Calculated properties

HSE06 gives Ni on B's site in BN (space group F-43m) (charge 0, spin 3/2, about Td symmetry, nucleus: Ni with 4 N at 1.79 Å, part of the defect and with the most spin) (remark: not checked against measurements) a CQ(⁶¹Ni) of 0.00 MHz.
r2SCAN on HSE06 geometries gives C on O's site next to interstitial H in HfO2 (space group Pca21) (charge 0, spin 1/2, on the O site with 3 Hf at a mean 2.10 Å, about C1 symmetry) (remark: this charge is never the stable one; the electron may be partly the host's own) a total net spin on carbon atoms of 0.65 electrons, a total net spin on hydrogen atoms of 0.06 electrons, a total net spin on hafnium atoms of 0.11 electrons and a total net spin on oxygen atoms of 0.19 electrons.
HISS gives hydrogen interstitial (H_i) in amorphous In-Ge oxide with In:Ge = 5:1 (per-site values, averaged) (remark: a learned potential made the glass; leaves out levels buried in the valence band, so may be too shallow) an occupied KS level of H measured from the conduction-band minimum, q = -1 of -2.54 eV.
DD-PBE0 on HSE06 geometries gives the O_N–C_N pair in AlN (charge -1, spin 1/2, about Cs symmetry, nucleus: N with 4 Al at 1.86 to 1.91 Å, 1.9 Å from the atom with the most spin, mean of 2 alike) (remark: this charge is never the stable one) an a_iso(¹⁴N) of 28.1 MHz, a ¹⁴N anisotropic hyperfine constant b (A∥ = a + 2b) of 1.80 MHz, a ¹⁴N NQCC of 0.27 MHz and an atomic spin population (Voronoi partitioning) of 0.053 electrons.
r2SCAN+rVV10 gives the reaction Hf-O + CH3OH → Hf-OCH3 + H-O of one molecule with one Hf-O bond in HfSiO4 glass (for a single typical 2.11 Å bond, target Hf 6-fold coordinated by O, leaving O attached to 1 Si and 2 Hf at 92° and 135° to the bond) (remark: this method missed its lab check on reaction energies; a learned potential made the glass; other bonds change too; the search is unsure in glasses with a metal; the attacked bond doesn't fully break) an energy change on reaction, starting from the free gas and the gas-free glass (negative when favoured) of 1.24 eV.
RPBE//rev-vdW-DF2 gives SiH4 adsorbed on Si-terminated MnP-structured RhSi(011) (b < a < c) precovered with 8.8 Cl nm⁻² (in-plane cell area 1.58 nm²) (remark: the same calculation in rev-vdW-DF2 missed its lab check on clean surfaces; it binds differently on the clean surface) a change in adsorption energy relative to the clean surface (positive = weaker binding) of 0.09 eV.
LAK on r2SCAN geometries predicts that an O atom (bonded to 2 Ga and 1 Zn; 2.43 Å from the defect) at interstitial H (charge -1; as a hydroxyl; nearest metals Ga at 2.4 Å, Zn at 2.4 Å, Zn at 2.8 Å, Zn at 3.0 Å and Zn at 3.1 Å) in Ga-Zn-O in the amorphous phase (Ga:Zn at. ratio 1:5) (remark: such values missed their lab check; a learned potential made the glass; metals trap two of the electrons, and in HSE06 such forms are almost never as stable as charge +1; includes a lasting rearrangement of the glass) has a C_Q(¹⁷O) of 4.88 MHz.
optB88-vdW//rev-vdW-DF2 predicts that Ni(PF3) at Ni-terminated Ni2Si(100) (δ phase, b < a < c axis convention) precovered by 8.6 SiCl per nm² (in-plane cell area 1.05 nm²) (remark: the same calculation in rev-vdW-DF2 missed its lab check on clean surfaces; the layer rearranges into a higher form than its reference, and a lower one may exist; the layer has a lower arrangement that the search missed) has a formation energy w.r.t. Ni(s) + HF(g) + PH3(g) + H2(g) of -1.72 eV and a change in adsorption energy relative to the clean surface (positive = weaker binding) of 1.42 eV.